Calculated properties

Ca₅As₃ (0001) (#193) (outermost layer half a plane of Ca, subsurface Ca₃As₃) was studied in r2SCAN+rVV10, where its half the trace of the surface stress tensor (tensile positive) equals -0.1 N/m.

PdCeAs (10-10) (#194) (outermost layer PdAs, subsurface 2 Ce) was studied in r²SCAN, where its outward relaxation of surface Pd atoms relative to the slab center equals -0.12 Å and its outward relaxation of surface As atoms relative to the slab center equals -0.11 Å.

Sr and Ti on each other's sites in Sr2Ti7O16 (R-3) (charge: 0) was studied in r²SCAN, where its energy cost of swapping two nearby atoms equals 2.76 eV.

CuYBaS₃ (1 3 0) (#63) (outermost layer Cu, subsurface Ba) was studied in r²SCAN, where its surface energy per unit area equals 0.51 J/m^2.

anti-Ruddlesden-Popper Ca4Sb2O (I4/mmm) was studied in r2SCAN+rVV10 with HSE06 band edges, where its p-type doping limit above the VBM equals -0.73 eV and its n-type pinning energy below the conduction band minimum equals -0.59 eV.

Within r2SCAN+rVV10, AlGaSb₂ (1 0 1) (#122) (outermost layer half a plane of Sb, subsurface Ga, Sb and Al) is found to have an outward relaxation of surface Sb atoms relative to the slab center of -0.19 Å.

Within HSE, the Mg-Li pair (Mg_Si–Liᵢ) in low quartz (silicon dioxide) (remark: the host may rearrange around Mg_Si(0)) is found to have a binding energy of the complex (neutral defects, isolated defects minus complex) of 7.01 eV.

Within r2SCAN+rVV10, CmBr₄ (#2) is found to have an exfoliation energy per unit area of 10.6 meV Å⁻², an exfoliation energy per atom of 52 meV atom⁻¹ and an ionisation energy of the monolayer of 7.53 eV.